crystal  symmetry  case  functional  work function [eV]
Ba2BiIr3O12  C2/m  (100) surface, ending in 2 O (out of BaO5) over O  r2SCAN meta-GGA  6.35